Simulation summary

With DFT-r2SCAN, we obtain for HfRuSi (Pnma) a cell volume per atom of 16 Å³ per atom.

Calculations on Sc2IrNi2Pt (C2/m) with DFT-HSE06 yield a cell volume per atom of 15 Å³ per atom.